DFT results

Ti$_{5}$Ge$_{3}$ [P6$_{3}$/mcm, #193] by optB88-vdW -> electronic DOS in a window of about ±0.4 eV centered on the Fermi energy 0.782 states/eV per atom
Sr2CaWN4 [Pmn21], Nb substituting for W, 1 in 4 by DD-RSH-CAM -> calculated maximum gap around the Fermi energy 1.884 eV, calculated gap between the highest occupied and lowest unoccupied levels 1.827 eV, total spin moment per cell 1 μB, maximum local spin moment 0.555 μB
WPd$_{6}$In [P4/mmm, #123], neutral palladium vacancy (next to 2 In, 8 Pd and 2 W), 32-atom simulation cell, with respect to the elemental phases by vdW-DF3-opt2 (remark: doubtful: it includes the strain energy of another functional's geometry) -> formation enthalpy 1.91 eV
PdTe$_{2}$ [P$\bar{3}$m1, #164], selenium at the tellurium position, sublattice concentration 1/36 by r2SCAN meta-GGA (remark: doubtful: the k-mesh, or the interpolation on it, may be too coarse) -> a-axis length 4.069 Å, length of lattice vector c 5.201 Å
La2PtGa [P21/m], (100) surface, 5.7 Å film by r²SCAN+SOC -> electronic DOS in a window of about ±0.2 eV centered on the Fermi energy 0.943 states/eV per atom
ZnSnBi$_{2}$ [I$\bar{4}$2d, #122] by r2SCAN meta-GGA -> calculated E$_{gap}$ 0.00 eV
BaIrO$_{5}$ [P$\bar{1}$, #2], (001) surface plane, 13.2 Å thick film by HSE06 hybrid DFT (remark: doubtful) -> calculated smallest direct gap 0.438 eV
CaCdC2O6 [R-3], Ag substituting for Ca, 1 in 4 by r2SCAN meta-GGA -> substitution energy E$_{sub}$ 7.94 eV
monoclinic ZrMo$_{2}$O$_{8}$ [C2/c, #15], vanadium at the molybdenum position, sublattice concentration 1/8 by r2SCAN meta-GGA -> substitution energy E$_{sub}$ 1.09 eV
rock-salt InAs, lithium at the indium position, sublattice concentration 1/16 by SevenNet-0 (machine-learned potential) -> substitution energy E$_{sub}$ -0.54 eV
CsTiO6I [P312], neutral Cs interstitial, 27-atom cell, from the pure elements by DFT (PBEsol) -> formation enthalpy -1.47 eV
Mg$_{3}$N$_{2}$ [Ia$\bar{3}$, #206], manganese at the magnesium position, sublattice concentration 1/24 by r2SCAN meta-GGA -> total spin moment per cell 5 μB, maximum local spin moment 3.975 μB
MgHg$_{4}$S$_{4}$Se [Imm2, #44] by DFT (PBEsol) -> average volume per atom 25.5 Å3/atom
scheelite-type SrMoO4 [I41/a], Mg substituting for Mo, 1 in 4 by HSE06 hybrid DFT -> calculated gap between the highest occupied and lowest unoccupied levels 2.971 eV, total spin moment per cell 4 μB, maximum local spin moment 0.735 μB
Ga3N2P [Imm2], (100) surface, 5.1 Å film by DFT-LDA -> CBM depth below vacuum 4.57 eV
Ca$_{2}$RuH$_{6}$ [Fm$\bar{3}$m, #225] by WC -> ΔH$_{f}$ -0.76 eV per atom
YScN$_{2}$ [C2/m, #12] by HSE03 -> calculated smallest direct gap 1.463 eV
Sr2ZnPBi [P-1], Ge substituting for Bi, 1 in 6 by HSE06 hybrid DFT -> calculated maximum gap around the Fermi energy 0.618 eV, calculated gap between the highest occupied and lowest unoccupied levels 0.000 eV
Li$_{4}$SnPbI$_{8}$ [P$\bar{1}$, #2] by DFT (PBEsol) -> average nearest-neighbor distance around Pb (CN = 6) 3.198 Å
beta-Mg$_{2}$SiO$_{4}$, cadmium at the silicon position, sublattice concentration 1/8 by r2SCAN meta-GGA -> substitution energy E$_{sub}$ 9.59 eV
TiMo8 [I4/mmm], neutral Ti-on-Mo antisite (next to 6 Mo and 2 Ti), 27-atom cell, Ti-rich by GAM (remark: doubtful: it includes the strain energy of another functional's geometry) -> formation enthalpy -0.16 eV
Hf$_{2}$Nb$_{4}$CN$_{5}$ [P3m1, #156], neutral hafnium vacancy (next to 3 C and 3 N), 48-atom simulation cell, with respect to the elemental phases by PET-OMAD-S (machine-learned potential) -> formation enthalpy 4.89 eV
chalcopyrite AgInS$_{2}$, germanium at the indium position, sublattice concentration 1/8 by r2SCAN meta-GGA -> substitution energy E$_{sub}$ 1.90 eV
SnWMoS6 [Cm], sheet, 2 layers by mBEEF -> CBM depth below vacuum 5.25 eV